Ga in place of Si near the interface of amorphous SiO₂ atop amorphous InGaZnO₄ in model 2, 0.6 Å into the amorphous SiO2 from interface 1, at a site bonded to 4 O by TASK (remark: one site in one model; one charge is only metastable; the same calculation in HSE06 missed its lab check) → (0/-1) charge transition level above the VBM of amorphous InGaZnO₄ -0.10 eV